First-principles data

When the reaction SiH3CH3(g) → SiH2CH3* + H* (dissociative adsorption) at the two atoms of one dimer (bare Si and bare Si) on biaxially strained (−3.0%) clean Si(001)-(2×1) (slab model with a 2.22 nm² lateral cell) is calculated with rev-vdW-DF2//r2SCAN+rVV10 (remark: r2SCAN+rVV10 missed its lab check on barriers), the activation barrier (from the adsorbed state) is 0.39 eV, the transition-state energy (relative to the separated reactants) is -0.13 eV and the reverse barrier is 1.94 eV.
We ran HSE06-D3(BJ)//r2SCAN+rVV10 on the reaction O-H* + HfCpCl3 → O-Hf(C5H5)Cl2* + HCl (HfCpCl3 = trichloro(cyclopentadienyl)hafnium) on methylated amorphous SiO2 (a model of SiOCH), with 2.8 Si-CH3 and 1.4 OH per nm² (1.45 nm² cell) (remark: r2SCAN+rVV10 missed its lab check on barriers; one patch of a glass that a learned potential made; the slab may have a lower form) and found that its activation barrier (from the adsorbed state) is 0.49 eV and its transition-state energy (relative to the separated reactants) is -0.41 eV.
When the ligand transfer F* + In(CH3)3 → CH3* + InF(CH3)2, which hands CH3 to a top La atom (originally bonded to 9 F) on LaF3(0001) slab (periodic surface cell, 1.33 nm² in area) is calculated with RPBE//r2SCAN+rVV10 (remark: r2SCAN+rVV10 missed its lab check on barriers; no saddle was found), the activation barrier (from the adsorbed state) is 1.55 eV.
When the etch step (*Ge)2GeCl2 + HCl(g) → (*Ge)GeCl3 + *GeH (HCl breaking the Ge-Ge back bond; once the site has reacted with 1 Cl2) on Si0.5Ge0.5(100) (2×1) reconstruction with one Cl on each atom of the dimers (at a site where one Ge atom starts bonded to Cl at 2.14, Cl at 2.25, Ge at 2.43, Ge at 2.53 Å, 1.22 nm² cell) is calculated with r2SCAN+rVV10 (remark: this method missed its lab check on barriers; includes the strain of a crowded layer; one random arrangement of the alloy), the activation barrier (from the adsorbed state) is 1.23 eV, the transition-state energy (relative to the separated reactants) is 0.95 eV and the reverse barrier is 1.68 eV.
We ran optB88-vdW//r2SCAN+rVV10 on the reaction MoCl5 → MoCl4* + Cl* at a full inhibitor layer of butanal (bound by butanal → C4H7O* + ½ H2; 5.6 per nm²) on clean (100)-oriented TiN surface (1.78 nm² of surface per supercell) (remark: not checked against measurements; from a constrained structure, not a true saddle; the adsorbed precursor is ionized, so this holds only at about one per cell; the inhibitors move aside, over an unknown barrier; the top may be a constrained point on the way into the layer) and found that its activation barrier (from the adsorbed state) is 0.64 eV.
We ran rev-vdW-DF2//r2SCAN+rVV10 on the reaction N-SiHCl2* + NH3 → N-SiHCl(NH2)* + HCl (co-reactant's ligand exchange; following N-H* + SiHCl3 → N-SiHCl2* + HCl; the grafted Si is bonded to one NH of the surface) on beta-Si3N4 (0001) surface, 6.0 NH2/nm² + 6.0 NH/nm² (slab model with a 1.50 nm² lateral cell) (remark: r2SCAN+rVV10 missed its lab check on barriers) and found that its activation barrier (from the adsorbed state) is 0.41 eV, its transition-state energy (relative to the separated reactants) is 0.05 eV and its overall barrier (largest rise from any state to a later one, desorption included) is 0.83 eV.
When the etch step *Ti + *OH + HCl(g) + H2O(g) → *Ti-Cl + H2O(g) + H2O(g) (HCl turning OH into H2O, with H2O as the proton's relay) on anatase TiO2(001) hydroxylated to 4.7 terminal OH per nm² (periodic surface cell, 1.28 nm² in area) is calculated with rev-vdW-DF2//r2SCAN+rVV10 (remark: not checked against measurements; a barrierless path may exist; a higher saddle may lie on the way; the saddle covers only a later part of the step), the activation barrier (from the start of the path) is 0.18 eV, the transition-state energy (relative to the separated reactants) is -0.97 eV and the overall barrier (largest rise from any state to a later one, desorption included) is 1.30 eV.
When the reaction Ge-H* + SiH4 → Ge-SiH3* + H2 on H-capped germanium (100)-(2×1) surface, one H on each atom of the dimers (1.28 nm² of surface per supercell) is calculated with HSE06-D3(BJ)//r2SCAN+rVV10 (remark: r2SCAN+rVV10 missed its lab check on barriers; other bonds change too), the activation barrier (from the adsorbed state) is 1.83 eV and the transition-state energy (relative to the separated reactants) is 1.51 eV.
When the etch step *MoOF2 + *F → MoOF3(g) (the Mo is an adatom, and takes F from the terrace) on F-covered Mo(110) (3.6 F atoms per nm² on the terrace) (periodic surface cell, 1.12 nm² in area) is calculated with r2SCAN+rVV10 (remark: not checked against measurements), the activation barrier is 0.47 eV.
When the reaction [C2H2O2]H* + RuO4 → [C2H2O2]ORuO2(OH)* at a full inhibitor layer of acetic acid (bound by AcOH → C2H3O2* + ½ H2; 7.6 per nm²) on clean Ru(0001) surface (1.57 nm² of surface per supercell) is calculated with optB88-vdW//r2SCAN+rVV10 (remark: not checked against measurements; from a constrained structure, not a true saddle; the adsorbed precursor is ionized, so this holds only at about one per cell), the activation barrier (from the adsorbed state) is 1.37 eV.
When the etch step *ReO + *O → ReO2(g) (the Re is an adatom, and takes O from the terrace) on O-covered Re(0001) (3.8 O atoms per nm² on the terrace) (periodic surface cell, 1.05 nm² in area) is calculated with RPBE//r2SCAN+rVV10 (remark: not checked against measurements), the activation barrier is 0.60 eV and the reverse barrier (from the adsorbed products) is 0.33 eV.
We ran RPBE//r2SCAN+rVV10 on the etch step (*C)3Si(OH) + HCl(g) → (*C)2SiCl(OH) + *CH (HCl breaking the Si-C back bond) on 4H-SiC(0001), with one OH on each top Si atom (0.98 nm² cell) (remark: r2SCAN+rVV10 missed its lab check on barriers; on the hexagonally stacked one of this polytype's two terraces) and found that its activation barrier (from the adsorbed state) is 4.26 eV, its transition-state energy (relative to the separated reactants) is 4.28 eV and its reverse barrier is 0.42 eV.